Simulation summary

r2SCAN predicts that tetragonal calcium squarate (CaC₄O₄) (I4₁/amd) has a distance between nearest carbon atoms of 1.21 Å, a minimum C–O interatomic distance of 1.26 Å and a minimum Ca–O interatomic distance of 2.35 Å. r2SCAN predicts that orthorhombic Ta₂Mg₃O₈ (Cmce) has a highest polar longitudinal optical phonon frequency of 892 cm^-1.